DFT results

Calculations on Be1 Ca1 Cl5 Na1 (C2/c, #15) with r2SCAN+rVV10 yield a Bader partial charge averaged over Na sites of 0.90 e, a Bader partial charge averaged over Ca sites of 1.60 e, a Bader partial charge averaged over Be sites of 1.73 e and a Bader partial charge averaged over Cl sites of -0.85 e. With DFT (r2SCAN), we obtain for niobium(III) oxide (R$\bar{3}$, #148) a modulus of rigidity (G) of 70.6 GPa, a Young's modulus of 184 GPa, a Poisson's ratio of 0.30, a mass per unit volume of 5.69 g/cm^3, a bulk modulus of 155 GPa and a universal elastic anisotropy (A$_U$) of 0.81. With DFT (r2SCAN), we obtain for Ag1 Sc2 Zn3 (Fmmm, #69) a ΔE$_f$ of -0.34 eV/atom. With DFT (r2SCAN), we obtain for As1 Mo1 O6 Rb1 (Fddd, #70) a n(As 4p) per atom summed over filled states of 1.2, a centroid of the occupied As 4p PDOS (E$_{VBM}$ = 0) of -4.54 eV, a n(O 2p) per atom summed over filled states of 4.8 and a centroid of the occupied O 2p PDOS (E$_{VBM}$ = 0) of -2.12 eV. With hybrid DFT (HSE06), we obtain for LiCa2SiN3 (P21/c) a computed band gap of 4.01 eV. With DFT (r2SCAN), we obtain for Gd1 Na1 O8 S2 (P2$_1$/m, #11) an elastic tensor component C$_{44}$ of 18.9 GPa, an elastic tensor component C$_{55}$ of 31.2 GPa, an elastic tensor component C$_{66}$ of 17.9 GPa, an elastic tensor component C$_{15}$ of 1.7 GPa, an elastic tensor component C$_{25}$ of 10.7 GPa and an elastic tensor component C$_{35}$ of 6.5 GPa. Calculations on Mg1 Ni1 Sb1 (Pnma, #62) with DFT (r2SCAN) yield a CIE 1976 lightness of 72, a CIE a* of -8, a CIE b* of -1 and a colour coordinate C* (CIELAB) of 8. With DFT (r2SCAN), we obtain for Pd1 Ti1 Zn1 (P$\bar{3}$m1, #164) an interband part of Im ε(ω) at a photon energy of 3 eV of 9.0 and an interband part of Im ε(ω) at a photon energy of 5 eV of 12.